formula & space group & system & theory & remark & result \\
\hline
wurtzite Al0.75Sc0.25N with Si on 6.25% of the cation sites and compensating vacancies on 2.08% of the cation sites & - & (0001) film at +1% biaxial strain, one quasi-random Al32Sc12Si3N48 cell, uniform polarization reversal through the layered hexagonal structure & DFT-LDA & the same calculation in r2SCAN+rVV10 missed its lab check; real films switch at far lower fields & intrinsic Ec from the steepest slope of the path (forward) 19.6 MV/cm; ideal coercive field from the steepest point of the switching energy profile, backward 20.1 MV/cm \\
Si–H bond oxidation in SiH3-H by aqueous H2SO5 & - & one-step oxidation by 1 molar preassociated etchant with 3 added explicit waters & PBE0-D3(BJ)/SMD//B3LYP-D4 & this method missed its lab check & Gibbs free energy of the reactant complex relative to the separated reactants at 25 °C 25.2 kJ/mol; G(TS) − G(separated reactants) at 25 °C for the step that forms Si–O and H–O, breaks Si–H and O–O and transfers 2 H 122.3 kJ/mol; Gibbs energy ΔG of the post-reactive complex relative to the reactants at infinite separation (25 °C) -406.6 kJ/mol \\
amorphous indium zinc oxide with an atomic In:Zn ratio of 1:5 & - & Zn atom (bonded to 3 O and 1 H; to 4 O without the defect; 1.82 Å from the defect) at an O vacancy holding one H (charge -1; as H on metal; the missing O was bonded to 1 In and 3 Zn; nearest metals Zn at 1.8 Å, Zn at 2.0 Å, Zn at 2.2 Å, In at 2.7 Å and Zn at 3.0 Å) & r²SCAN & such values missed their lab check; a learned potential made the glass; it may ionize in a larger cell; metals trap two of the electrons, and in HSE06 such forms are almost never as stable as charge +1; includes a lasting rearrangement of the glass & ⁶⁷Zn NQCC (C_Q) 24.4 MHz; EFG asymmetry parameter η 0.13 \\
gaseous Co(EtCp)I & - & - & ωB97X-D3(BJ) & - & magnitude of the dipole moment 3.87 D \\
ferroelectric orthorhombic hafnia & - & strontium–hydrogen defect pair (Sr_Hf–H_i), charge 0, spin 1/2, about C1 symmetry, nucleus: O with 1 O at 2.06 Å, 2 Hf at 2.08 to 2.09 Å and 1 Sr at 2.32 Å, with the most spin & PBEsol on HSE06 geometries & this charge is never the stable one; the electron may be partly the host's own & isotropic hyperfine parameter a for ¹⁷O -37.7 MHz; ¹⁷O anisotropic hfi parameter (A∥ − a)/2 -79.1 MHz; e²qQ/h for ¹⁷O -7.54 MHz; ∫(ρ↑ − ρ↓) dV over the atom's Voronoi cell 0.500 electrons \\
reaction Mo(acac)3(g) + 15/16 Si2H6(g) → Mo(s) + 15/8 SiH3OC(CH3)(CHC(CH3)(O))(g) + 9/16 CH2CCHCCH(g) + 9/16 CH3CHO(g) + 27/16 HCHO(g) & - & acac: acetylacetonate & RPBE//rev-vdW-DF2 & this method missed its lab check, putting depositions too far uphill & electronic reaction energy ΔEr 4.15 eV; reaction free energy at 200 °C with each gas at 1 bar 1.57 eV; reaction free energy at 300 °C with each gas at 1 bar 1.08 eV; reaction free energy at 400 °C with each gas at 1 bar 0.60 eV \\
gas-phase dissociative electron attachment e⁻ + Ni(EtCp)H → Ni(EtCp) + H⁻ & - & - & CCSD(T)//ωB97X-D3(BJ) & not checked against measurements & minimum energy thermochemically required for the reaction at 0 K 2.10 eV \\
amorphous In-Ga-Zn oxide (In:Ga:Zn = 10:1:1) & - & O atom (bonded to 3 In at 2.03 to 2.16 Å), defect-free, quenched sample 6 & r²SCAN with semicore states & such values missed their lab check; a learned potential made the glass & nuclear quadrupole coupling constant C_Q of ¹⁷O 4.25 MHz \\
amorphous indium gallium oxide with an atomic In:Ga ratio of 3:1 & - & nearest metal to an H on metal at interstitial H (charge -1) & LAK ΔSCF on r²SCAN geometries & not checked against measurements; a learned potential made the glass; without the cell's charged background, about 0.2 eV higher per unit of positive charge; some sites may ionize in a larger cell; some sites aren't minima in HSE06; some sites include a lasting rearrangement of the glass; most sites probably have a lower form & mean shift in In 3d core-electron binding energy (ΔCEBE) across 26 sites where the atom is indium, measured from that element's average in the defect-free film -0.23 eV; min. ΔBE(In 3d) (26 In sites, vs. mean In BE of the defect-free film) -0.67 eV; In 3d core-level binding energy shift relative to the In average in the defect-free film (maximum over 26 sites where the atom is In) 0.22 eV; In 3d core-level binding energy shift relative to the In average in the defect-free film, averaged over the 10 sites bonded to 4 O and 1 H -0.02 eV; In 3d core-level binding energy shift relative to the In average in the defect-free film, averaged over the 14 sites bonded to 5 O and 1 H -0.39 eV \\
additional potassium atom in the amorphous Cu50Zr50 matrix & - & seeded in the largest open-volume sites and relaxed, site-averaged & RPBE on r²SCAN geometries & the same calculation in r2SCAN missed its lab check; a learned potential made the glass; single hops understate the barrier to diffusion & smallest single-jump activation barrier 0.83 eV \\
Hf–Hg pair (neutral atoms, isolated) & - & sign convention: + for a positive Hg end, state: lowest found & scalar-relativistic r²SCAN & - & μ(R = 0.45 Å) -2.49 D; μ(R = 0.5 Å) -3.13 D; μ(R = 0.6 Å) -3.87 D; μ(R = 0.7 Å) -4.91 D; μ(R = 0.8 Å) -5.10 D; μ(R = 0.9 Å) -2.03 D \\
ordinary near-interfacial Si–Si bond in a SiO2-on-Si0.5Ge0.5(001) stack (Si0.5Ge0.5 strained to a∥ = a_Si) & - & 1.5 Å into the Si0.5Ge0.5 from interface 1, at a site bonded to 1 Ge + 1 O + 2 Si & HSE & one site in one model; one charge is only metastable; this method missed its lab check & E(+2/0) − EV, with EV of Si0.5Ge0.5 -1.08 eV; E_CBM(Si0.5Ge0.5) − ε(+2/0) 1.82 eV; E(+2/0) − EV, with EV of amorphous SiO2 2.91 eV; (+2/0) charge transition level below the CBM of amorphous SiO2 4.56 eV; E(0/-1) − EV, with EV of Si0.5Ge0.5 0.86 eV; E_CBM(Si0.5Ge0.5) − ε(0/-1) -0.13 eV \\
P substituted at the Cu position in non-crystalline Cu50Ta50 & - & averaged over sites & PBEsol on r²SCAN geometries & the same calculation in r2SCAN missed its lab check; a learned potential made the glass; only 1 site gave a value; sites were chosen for an easy hop of the host's atom & ΔQ relative to Cu self-diffusion (ΔEm − Eb, vacancy mechanism, Eb > 0 for attraction) 0.39 eV \\
a 6-layer stack of WS2 in AbA BcB AbA BcB CaC AbA stacking & - & sites lettered from the bottom, anions in capitals & r²SCAN+rVV10 & not checked against measurements & Eb per interface 22.39 meV/Å² \\
bromellite (beryllium oxide) & - & erbium on the beryllium site (Er_Be) & HSE & the carriers may be the host's own; this method missed its lab check & highest stable defect charge state 1 e \\
HZO & Pc & tantalum–yttrium defect pair (Ta_Hf–Y_Zr), ordered alloy, lowest-energy configuration for each charge state & HSE & not checked against measurements & V_rel (q = 0) 3.2 Å³; strain derivative of the formation energy in charge state 0 under tensile biaxial strain in the (001) plane -55 meV/%; strain derivative of the defect formation energy under uniaxial tension along [100], charge state 0 -19 meV/% \\